Simulation summary

Q: What does rev-vdW-DF2 give for the band of the Al-O stretch of OH bonded to two Al (3 modes per cell) at the reacting site after the step O-H* + Hf(MeCp)2Me(OMe) → O-Hf(MeCp)2(OMe)* + CH4 on OH-terminated α-Al<sub>2</sub>O<sub>3</sub>(0001) with 15.3 bridging OH nm⁻² (cell area 1.4 nm²) (remark: not checked against measurements; the product may have lower forms)?
A: The infrared intensity I<sub>⊥</sub> (per cell, field perpendicular to the surface plane) is 130 km/mol.

Task: estimate the r2SCAN meta-GGA result for an O atom (bonded to 3 In and 1 Zn; 3.49 Å from the defect) at an O vacancy holding two H (charge 0; as two H on metals; the missing O was bonded to 1 In, 1 Ga and 1 Zn; nearest metals Zn at 1.9 Å, Ga at 1.9 Å, In at 2.3 Å, Zn at 3.4 Å and Zn at 3.5 Å) in amorphous InGaZnO_x (In/Ga/Zn molar ratio 5/1/6) (remark: such values missed their lab check; a learned potential made the glass).
Answer: C_Q(¹⁷O) -3.09 MHz and asymmetry parameter of the nuclear quadrupole interaction 0.37

Q: What does r2SCAN ΔSCF give for an O atom (of a hydroxyl; neighbours Zn at 2.00 Å (which has 4 O), In at 2.13 Å (6 O), In at 2.22 Å (6 O); H at 1.026 Å; 1.03 Å from the defect) at interstitial H (charge +1; as a hydroxyl; nearest metals Zn at 2.2 Å, Zn at 2.6 Å, In at 2.6 Å, In at 2.7 Å and In at 2.8 Å) in amorphous InGaZnO_x (In/Ga/Zn molar ratio 4/2/3) (remark: a learned potential made the glass; without the cell's charged background, about 0.2 eV higher per unit of positive charge)?
A: The O 1s binding energy relative to the average for oxygen in the defect-free film is 1.29 eV.

Q: What does r2SCAN ΔSCF on r2SCAN+rVV10 geometries give for a C atom (bonded to H, C and N, and to Ta of the surface; one of 2 alike) of intact adsorbed pyridine on distorted cubic TaN(100) without adsorbates (θ = 0.65 nm⁻²) (remark: its lab check passed, but had no case like this; the thin slab distorts; the surface is metastable, as it has a lower form; the slab is probably too thin, so it may be 0.4 eV off)?
A: The E<sub>B</sub>(C 1s) (E<sub>F</sub> = 0, calibrated to one experimental line) is 285.36 eV.

Q: What does HSE06 on r2SCAN+rVV10 geometries give for a free-standing (112)-oriented anatase TiO<sub>2</sub> film (I41/amd, 6 cation layers thick) (uncapped, biaxial strain: -2%) (remark: not checked against measurements; these methods wrongly put other TiO2 phases below rutile)?
A: The energy relative to the bulk rutile (P42/mnm) phase without strain is 202.5 meV per cation and the energy of the equally strained crystal that it was cut from relative to the bulk rutile (P42/mnm) phase without strain is -72.5 meV per cation.

Q: What does r2SCAN meta-GGA give for tellurium on the iridium sublattice at the γ<sub>us</sub> configuration for (111) slip by 1/6[11-2] in cubic Ir (space group Fm-3m, no. 225)?
A: The net atomic charge of Te from Bader analysis, site nearest the fault plane is 0.70 e, the d<sub>NN</sub>(Te), site closest to fault plane is 2.702 angstrom, the Bader charge of Te far from the fault is 0.72 e, the distance between Te and its closest neighboring atom, far from the fault is 2.756 angstrom and the defect relaxation volume away from the fault, in the bulk-like region is 5.8 Å3.

Q: What does GGA-PBEsol give for Sr-substituted polar orthorhombic HfO<sub>2</sub> with Sr on 3.12% of cation sites and 1.56% of the O sites vacant to compensate it (one Hf<sub>31</sub>SrO<sub>63</sub> quasi-random supercell as a single-domain (111) film, equibiaxial strain of -2%, Voigt axes set with 1 on the long axis and 3 on the polarization vector counted from the fluorite structure) (remark: not checked against measurements)?
A: The piezoelectric coefficient e<sub>33</sub> is -1.75 C/m², the piezoelectric coefficient e<sub>31</sub> is -1.17 C/m², the piezoelectric coefficient e<sub>32</sub> is -1.64 C/m², the piezoelectric coefficient e<sub>15</sub> is -0.14 C/m² and the piezoelectric coefficient e<sub>24</sub> is 0.64 C/m².

Task: estimate the r2SCAN + Landauer transport result for the fcc Rh(111) / one sheet of graphene / fcc Rh(111) junction (listed from the bottom up, matched at 13:16:13 surface cells, strained by up to 0.8%, each crystal's close-packed rows turned from the last one's by 14° then 14°, the two leads aligned, taking the sheet's zigzag rows) (remark: this method missed its lab check on sharp joins of pure metals; an idealized interface; a layer is distorted or partly rebuilt).
Answer: areal resistance 1.55 fΩ m², average electron reflection coefficient 77.3 % and Landauer conductance per unit cross-sectional area 0.5005 ×10¹⁵ S/m²